| Compound | System | Functional | Remark | Classical (Franck-Condon) emission energy for radiative electron capture at charge -1 [eV] | Vertical absorption energy for exciting an electron from the defect at charge -2 to the conduction band [eV] |
|---|---|---|---|---|---|
| baddeleyite-type HfO<sub>2</sub> | N<sub>O</sub>-H<sub>i</sub> complex, 4-fold Hf-coordinated O site, mean distance 2.20 Å, total magnetic moment 1 μB for q = -1 and 0 μB for q = -2, metastable configuration for q = -1 | DFT-r2SCAN | one charge is never the lowest (negative U); the pair isn't bound at some charges; such energies were too low in their lab check | 0.54 | 3.94 |